First-principles data

crystal  symmetry  system  method  ΔH_f [eV/atom]
CaRu₂O₅  No. 62  -  r2SCAN meta-GGA  -1.69
V8Si3O16  P-4m2  -  r2SCAN+U  -2.56
ZnTa₂O₅  No. 63  -  r2SCAN meta-GGA  -2.41
Y₂Ni₂O₅  No. 4  -  r2SCAN+U  -2.52
Mn2VWO6  P1  -  r2SCAN+U  -2.17
Ti₃VFe₄Sb₄  No. 121  -  r2SCAN meta-GGA  -0.30
CrNb₅O₄  No. 123  -  r2SCAN meta-GGA  -1.62
Pd₂InSb₃  No. 20  no spin  r2SCAN+rVV10  -0.26